DFT results

DFT-LDA predicts that neutral interstitial hydrogen (H_i) in O6PbSnTi2 (space group Amm2, No. 38) (30 atoms per supercell) (remark: doubtful) has a net magnetic moment of the simulation cell (spin only) of 0.000 Bohr magnetons and a largest local spin magnetic moment μ_spin of 0.000 Bohr magnetons.
r²SCAN+rVV10 gives chromium on the iridium site (CrIr) in iridium pernitride (space group P21/c, No. 14) (sublattice concentration 1/16) (remark: doubtful: the moment doesn't fit the electron count, so bands are partly filled on this k-mesh) a net magnetic moment of the simulation cell (spin only) of 2.708 Bohr magnetons and a largest local spin magnetic moment μ_spin of 2.275 Bohr magnetons.
DFT (PBEsol) gives a neutral rhenium vacancy (VRe) in Cl5FRb2Re (space group I4mm, No. 107) (36 atoms per supercell) a net magnetic moment of the simulation cell (spin only) of 5 Bohr magnetons and a largest local spin magnetic moment μ_spin of 0.945 Bohr magnetons.
r²SCAN+D3(BJ)-ATM gives Br substituting for Se in Cu2InBSe4 (space group I-4) (1 in 20) a net magnetic moment of the simulation cell (spin only) of 0.926 Bohr magnetons and a largest local spin magnetic moment μ_spin of 0.312 Bohr magnetons.
GAM gives K substituting for Ca in BaCaCuBiO5 (space group P4mm) (1 in 4) (remark: doubtful) a net magnetic moment of the simulation cell (spin only) of 0.518 Bohr magnetons.
AM05 predicts that nitrogen on the oxygen site (NO) (site 1 of 3) in strontium aluminate (space group Ama2, No. 40) (x_N = 3.12%) has a net magnetic moment of the simulation cell (spin only) of 1 Bohr magnetons and a largest local spin magnetic moment μ_spin of 0.669 Bohr magnetons.
SOGGA11 predicts that Ag substituting for Ni (site 2 of 3) in Ba6Ni5O15 (space group R32) (1 in 5) has a net magnetic moment of the simulation cell (spin only) of 3 Bohr magnetons and a largest local spin magnetic moment μ_spin of 0.764 Bohr magnetons.
DFT (PBEsol) gives iron on the silicon site (FeSi) in magnesium metasilicate ilmenite (x_Fe = 7.14%) a net magnetic moment of the simulation cell (spin only) of 2 Bohr magnetons and a largest local spin magnetic moment μ_spin of 1.632 Bohr magnetons.
DFT (PBEsol) gives N substituting for O (site 1 of 3) in Rb2NaMnO4 (space group P21/m) (1 in 16) a net magnetic moment of the simulation cell (spin only) of 7 Bohr magnetons and a largest local spin magnetic moment μ_spin of 1.441 Bohr magnetons.
N12 predicts that tin on the titanium site (Sn_Ti) in O3TiV (space group R-3, No. 148) (sublattice concentration 1/8) has a net magnetic moment of the simulation cell (spin only) of 0.002 Bohr magnetons and a largest local spin magnetic moment μ_spin of 2.017 Bohr magnetons.
rVV10 predicts that a neutral tin antisite on the sulfur site (SnS) (site 1 of 5) in Mo3S5Se3Sn (space group P3m1, No. 156) (36 atoms per supercell) (remark: doubtful: the moment doesn't fit the electron count, so bands are partly filled on this k-mesh) has a net magnetic moment of the simulation cell (spin only) of 1.006 Bohr magnetons and a largest local spin magnetic moment μ_spin of 0.153 Bohr magnetons.
r²SCAN+D3(BJ) gives a neutral Se vacancy in a sheet of Hf3S2SeTe3 (36-atom cell) (remark: doubtful) a net magnetic moment of the simulation cell (spin only) of 0.500 Bohr magnetons and a largest local spin magnetic moment μ_spin of 0.031 Bohr magnetons.